Crystal, Symmetry, System, Functional, Remark, Ionisation energy [eV]
tetragonal TaAs (tantalum arsenide), "I41md, no. 109", "(100) surface, film 3.5 angstroms in thickness", HSE06, "doubtful: the step to a band edge, which was taken from another method's bands, may not hold here", 5.1
2H-silicon carbide(10-10) surface, "P63mc, no. 186", 5.3-Å-thick slab passivated with hydrogen, HSE06@PBE, -, 5.7